Simulation summary

amorphous InGaZnO4 of low density (5.53 g/cm³), Zn atom (bonded to 4 O at 1.91 to 2.03 Å), defect-free, quenched sample 8 by LAK on r2SCAN geometries (remark: such values missed their lab check; a learned potential made the glass) -> quadrupole coupling C_Q of ⁶⁷Zn -16.8 MHz